{"formula": "extra Ge atom in porous organosilicate dielectric (SiCOH) with 2 CH3 : 3 Si", "case": "charge +2, mean over cells' lowest sites", "xc": "DFT (r2SCAN)", "remark": "this method missed its lab check; the glass is a bond-switching model", "distance between Ge and the closest atom [Å]": 2.04}
{"formula": "C", "sg": "Fd3̄m", "case": "Ge_C at the 90° Shockley partial, Burgers vector 1/6⟨112⟩, line along ⟨110⟩, glide plane (111), core structure: glide set, with the double-period reconstruction, one defect per 10.1 Å of line", "xc": "DFT (r2SCAN)", "d_NN(Ge), bulk, q = 0 [Å]": 1.77, "q_Löwdin(Ge), bulk, defect charge 0 [e]": 1.05, "relaxation volume Ω_rel in the bulk for charge state 0 [Å3]": 11.0}